According to r²SCAN+rVV10, a single Sb adatom on monolayer WSe2 has a nearest Se neighbor distance in the transition-state geometry of the most favorable hop of 3.62 Å, a height above the topmost atom of the clean surface at the saddle point of the lowest-barrier hop of 3.22 Å, a q_Bader at the saddle point of the easiest hop of 0.04 e and an unsigned Hirshfeld spin moment of the adatom in the transition state for the easiest hop of 2.72 Bohr magnetons.
According to r²SCAN+rVV10, one tin atom adsorbed on a 1T-phase PtSe₂ monolayer (remark: may depend on the cell and k-mesh) has a shortest distance to an Se atom at the most stable adsorption site of 2.76 Å, an adsorption height at the most stable site, measured from the clean surface's topmost atom of 1.80 Å, a Bader charge at the preferred adsorption site of 0.78 e and an absolute Hirshfeld spin moment of the adatom at its most stable site of 0.11 Bohr magnetons.